{"formula": "HBr on bare WC(0001) (W termination)", "case": "coverage 1.14 per nm², intact", "xc": "r2SCAN+rVV10", "remark": "at best metastable, as a reacted form is lower in r2SCAN+rVV10", "min. d(Br–W), adsorbate Br to surface W [Å]": 2.76, "largest Br-H bond length change upon adsorption [Å]": 0.028}